First-principles data

According to GGA-PBEsol, the band of the O-H stretch of weakly hydrogen-bonded OH bonded to two Al (the lower in wavenumber of 2 such; one mode per cell) at the reacting site after the step O-H* + MoOCl4 → O-MoOCl3* + HCl on hydroxylated α-Al2O3(0001) surface with 15.3 bridging OH groups per nm² (1.4 nm² surface cell) (remark: not checked against measurements; the product may have lower forms; rough, from few k-points) has an infrared intensity (per cell, summed over both in-plane directions) of 530 km/mol.

According to r2SCAN+rVV10, the band of the skeletal bend at OH bonded to two Hf (mixed with the antisymmetric Hf-O stretch of OH bonded to two Hf; bend of OH bonded to two Hf; one mode per cell) at the reacting site before the step O-H* + HfCl4 → O-HfCl3* + HCl on hydroxylated monoclinic HfO2(001), with 7.6 bridging OH per nm² (1.1 nm² cell) (remark: not checked against measurements; less sure, as it couples to atoms that were held) has an infrared intensity (per cell, field normal to the surface) of 3.2 km/mol.

According to rev-vdW-DF2, the band of the symmetric Si-H stretch of SiH2 bonded to C and Si (one mode per cell) at the reacting site after the step Si2H6(g) → Si2H5* + H* (at the two atoms of one dimer (bare Si and bare C)) on clean Si(001)-(2×1) surface (2.4 nm² surface cell) (remark: not checked against measurements; the product may have lower forms) has an infrared intensity (per cell, field normal to the surface) of 14 km/mol.

At the rev-vdW-DF2 level, the band of the scissor of NH2 bonded to Si (7 modes per cell) at the reacting site before the step N-H* + MoF6 → N-MoF5* + HF on (0001) surface of β-Si3N4 bearing 6.0 NH2 and 6.0 NH per square nanometer (1.5 nm² surface cell) (remark: not checked against measurements) shows an infrared intensity (per cell, field normal to the surface) of 200 km/mol.

According to GGA-PBEsol, the band of the symmetric Si-Cl stretch of Cl bonded to Si (mixed with the motion of the slab's own bonds; skeletal bend at Si bonded to three Cl and O; one mode per cell) at the reacting site after the step O-H* + SiCl4 → O-SiCl3* + HCl on amorphous SiO2 surface carrying 4.1 × 10¹⁴ OH/cm² (1.5 nm² surface cell) (remark: not checked against measurements; one small patch, and a learned potential made the glass; the product may have lower forms; less sure, as it couples to atoms that were held) has an infrared intensity (per cell, field normal to the surface) of 32 km/mol.

According to rev-vdW-DF2, the band of the rock of CH3 bonded to N (mixed with the antisymmetric deformation of CH3 bonded to N; the highest in wavenumber of 3 such; 3 modes per cell) at the reacting site after the step Si-H* + Hf(NMe2)4 → Si-Hf(NMe2)3* + HNMe2 on Si0.5Ge0.5(100)-(2×1), with one H on each dimer atom (1.2 nm² cell) (remark: not checked against measurements; one random arrangement of the alloy; the product may have lower forms) has an infrared intensity (per cell, field normal to the surface) of 11 km/mol.

At the GGA-PBEsol level, the band of the Ru-Mo stretch of Mo bonded to five F and three Ru (mixed with the skeletal bend at Mo bonded to five F and three Ru; motion of the slab's own bonds; one mode per cell) at the reacting site after the step MoF6 → MoF5* + F* on adsorbate-free Ru(0001) (1.0 nm² surface cell) (remark: not checked against measurements; the product may have lower forms) shows an infrared intensity (per cell, field normal to the surface) of 2.0 km/mol.

At the GGA-PBEsol level, the band of the Si-N stretch of NH bonded to Al and Si (mixed with the skeletal bend at Si bonded to three C and N; bend of NH bonded to three Al; one mode per cell) at the reacting site after the step N-H* + SiMe3(NMe2) → N-SiMe3* + HNMe2 on AlN(10-10) surface with each top-layer Al capped by one NH2 and each top-layer N by one H (0.9 nm² surface cell) (remark: not checked against measurements; the product may have lower forms) shows an infrared intensity (per cell, field normal to the surface) of 87 km/mol.

At the GGA-PBEsol level, the band of the symmetric Hf-N stretch of N bonded to two C and Hf (mixed with the rock of CH3 bonded to N; one mode per cell) at the reacting site after the step Ge-H* + Hf(NMe2)4 → Ge-Hf(NMe2)3* + HNMe2 on Ge(100)-(2×1), with one H on each dimer atom (1.3 nm² cell) (remark: not checked against measurements; the product may have lower forms; rough, from few k-points) shows an infrared intensity (per cell, summed over both in-plane directions) of 45 km/mol.